{"compound": "zincblende SiC", "system": "zinc replacing silicon, 3C polytype, charge +1, spin 3/2, about Td symmetry, nucleus: C with 4 Si at 1.88 to 1.89 Å, 6.02 Å from the atom with the most spin, mean of 12 alike", "method": "DD-PBE0 on HSE06 geometries", "isotropic ¹³C hyperfine coupling a [MHz]": 0.36, "axial ¹³C hyperfine coupling b (A∥ = a + 2b) [MHz]": 0.47, "net spin on the atom (in its Voronoi cell) [electrons]": 0.012}